When a two-atom system of uncharged Ru and Ba in free space (lowest-energy state found, with respect to the isolated atoms) is calculated with scalar-relativistic MP2 (remark: not checked against measurements), the interaction energy at a separation of 1.5 Å is 20.78 eV.
When an isolated pair of neutral Br and Pt atoms (lowest electronic state found, relative to the separate atoms) is calculated with scalar-relativistic PBE0 (remark: not checked against measurements), the interaction energy at a separation of 0.8 Å is 579.4 eV, the interaction energy at a separation of 0.9 Å is 355.7 eV and the interaction energy at a separation of 1 Å is 220.0 eV.